{"compound": "TiCoGa5", "space_group": "P4/mmm, #123", "system": "tungsten on the titanium site, site fraction 1/4", "method": "PBE", "substitution energy E_sub [eV]": 2.80}
{"compound": "CuPt-ordered InGaAs2", "system": "neutral indium monovacancy, 28 atoms per supercell", "method": "PBEsol", "remark": "doubtful", "total spin magnetic moment of the cell [μ_B]": 0.168, "highest spin moment of any atom [μ_B]": 0.024}
{"compound": "InAlN2", "space_group": "P3m1", "system": "(11-20) surface, 8.3 Å film", "method": "PBE", "mean distance to the closest neighbouring atom [angstrom]": 1.931, "slab thickness d between the centres of the outermost atoms [angstrom]": 7.067, "minimum nearest-neighbour distance [angstrom]": 1.818}
{"compound": "SnGeSi2O8", "space_group": "Pmmm, #47", "system": "neutral silicon monovacancy (site 2 of 2), 36 atoms per supercell", "method": "PBEsol", "remark": "doubtful: the moment doesn't fit the electron count, so bands are partly filled on this k-mesh", "total spin magnetic moment of the cell [μ_B]": 3.376, "highest spin moment of any atom [μ_B]": 0.495}
{"compound": "HfZrGe2O8", "space_group": "I-4, #82", "system": "neutral antisite hafnium on the germanium sublattice (site 1 of 2), 24 atoms per supercell", "method": "HSE06@PBE", "calculated largest eigenvalue gap in the neighborhood of the Fermi level [eV]": 6.037, "calculated occupied-unoccupied gap [eV]": 6.037}
{"compound": "InTe", "space_group": "P6_3/mmc, #194", "system": "freestanding sheet, 2 monolayers", "method": "PBE+D3(BJ)", "ionisation energy [eV]": 5.05}
{"compound": "HfZrO4", "space_group": "I4_1/a, #88", "system": "neutral interstitial lithium atom, 24 atoms per supercell", "method": "PBEsol", "greatest distance moved by any host atom [angstrom]": 0.301}
{"compound": "IrCoGeSi", "space_group": "P21", "system": "(100) surface, 9.2 Å film", "method": "r2SCAN+rVV10", "calculated E_gap [eV]": 0.00}